First-principles data

Ta3O7F (space group Cmmm) by PBEsol => formation energy per atom -2.95 eV per atom